According to r²SCAN, In_i in amorphous W$_{4}$N (initially placed in the largest voids and relaxed, averaged over sites) (remark: this method missed its lab check; a learned potential made the glass; a lower path may be missing; other atoms move most in some hops; an estimate, as the glass settled further at some sites; single hops understate the barrier to diffusion) has an insertion energy at the transition state of the easiest hop, with respect to bulk In of 4.42 eV.

According to r²SCAN, an extra Pt atom in amorphous Ni55W45 (relaxed from the largest voids, mean over sites) (remark: not checked against measurements; a learned potential made the glass; other atoms move most in some hops) has an insertion energy at the transition state of the easiest hop, with respect to bulk Pt of 1.59 eV.

According to RPBE on r2SCAN geometries, Ga_i in amorphous TaB$_{2}$ (initially placed in the largest voids and relaxed, averaged over sites) (remark: the same calculation in r2SCAN missed its lab check; a learned potential made the glass; an estimate, as the glass settled further at some sites; other atoms move most in some hops; single hops understate the barrier to diffusion) has an insertion energy at the transition state of the easiest hop, with respect to bulk Ga of 3.73 eV.

According to PBEsol on r2SCAN geometries, an extra Ga atom in amorphous Cu50Zr50 (relaxed from the largest voids, mean over sites) (remark: not checked against measurements; a learned potential made the glass; other atoms move most in some hops) has an insertion energy at the transition state of the easiest hop, with respect to bulk Ga of 0.19 eV.

According to PBEsol on r2SCAN geometries, Mg_i in amorphous Ti$_{42}$C$_{17}$N$_{41}$ (initially placed in the largest voids and relaxed, averaged over sites) (remark: the same calculation in r2SCAN missed its lab check; a learned potential made the glass; single hops understate the barrier to diffusion) has an insertion energy at the transition state of the easiest hop, with respect to bulk Mg of -0.12 eV.

According to RPBE on r2SCAN geometries, Hf_i in amorphous Ru$_{80}$P$_{20}$ (initially placed in the largest voids and relaxed, averaged over sites) (remark: not checked against measurements; a learned potential made the glass; other atoms move most in some hops) has an insertion energy at the transition state of the easiest hop, with respect to bulk Hf of 0.97 eV.

At the PBEsol on r2SCAN geometries level, Nb_i in amorphous W$_{50}$Si$_{20}$N$_{30}$ (initially placed in the largest voids and relaxed, averaged over sites) (remark: the same calculation in r2SCAN missed its lab check; a learned potential made the glass; an estimate, as the glass settled further at some sites; single hops understate the barrier to diffusion) shows an insertion energy at the transition state of the easiest hop, with respect to bulk Nb of 1.27 eV.

At the r²SCAN level, an extra Ti atom in amorphous Ta50C25N25 (relaxed from the largest voids, mean over sites) (remark: this method missed its lab check; a learned potential made the glass; a lower path may be missing; the glass settled further at some sites; an estimate, as the glass settled further at some sites; single hops understate the barrier to diffusion) shows an insertion energy at the transition state of the easiest hop, with respect to bulk Ti of 0.89 eV.

According to RPBE on r2SCAN geometries, an extra P atom in amorphous TiB2 (relaxed from the largest voids, mean over sites) (remark: the same calculation in r2SCAN missed its lab check; a learned potential made the glass; the glass settled further at some sites; an estimate, as the glass settled further at some sites; single hops understate the barrier to diffusion) has an insertion energy at the transition state of the easiest hop, with respect to bulk P of 1.54 eV.

At the RPBE on r2SCAN geometries level, Li_i in amorphous Ta$_{36}$Si$_{14}$N$_{50}$ (initially placed in the largest voids and relaxed, averaged over sites) (remark: the same calculation in r2SCAN missed its lab check; a learned potential made the glass; the glass settled further at some sites; an estimate, as the glass settled further at some sites; other atoms move most in some hops; single hops understate the barrier to diffusion) shows an insertion energy at the transition state of the easiest hop, with respect to bulk Li of 0.48 eV.

According to RPBE on r2SCAN geometries, Ge_i in amorphous Ni$_{50}$Zr$_{50}$ (initially placed in the largest voids and relaxed, averaged over sites) (remark: not checked against measurements; a learned potential made the glass; other atoms move most in some hops) has an insertion energy at the transition state of the easiest hop, with respect to bulk Ge of 0.04 eV.

At the RPBE on r2SCAN geometries level, an extra P atom in amorphous Ru72B28 (relaxed from the largest voids, mean over sites) (remark: not checked against measurements; a learned potential made the glass; some hops end in hardly any well) shows an insertion energy at the transition state of the easiest hop, with respect to bulk P of 0.64 eV.